We ran r²SCAN + spin-orbit coupling on electrons in the conduction band of BiTa2O6F [Imma] and found that its Seebeck coefficient (1e+18 cm⁻³ doping, 300 K) is -467 μV/K, its Seebeck coefficient (1e+19 cm⁻³ doping, 300 K) is -273 μV/K, its Seebeck coefficient (1e+20 cm⁻³ doping, 300 K) is -115 μV/K and its Seebeck coefficient (1e+21 cm⁻³ doping, 300 K) is -63 μV/K.
When holes in wurtzite indium(III) antimonide is calculated with r²SCAN + spin-orbit coupling (remark: The undoped crystal's own electrons and holes change the coefficient by 10 μV/K or more up to 10¹⁹ per cm³ at 300 K, up to 10¹⁹ at 600 K and up to 10¹⁹ at 900 K, and the second set's often at heavier doping and lower temperature too. Those values, of which some even have their sign reversed, hang on the gap, and on giving electrons and holes the same relaxation time. r2SCAN can close a real gap. HSE06 gives these bands a gap of 0.12 eV), the Seebeck coefficient (1e+18 cm⁻³ doping, 300 K) is 47 μV/K, the Seebeck coefficient (1e+19 cm⁻³ doping, 300 K) is 154 μV/K and the Seebeck coefficient (1e+20 cm⁻³ doping, 300 K) is 75 μV/K.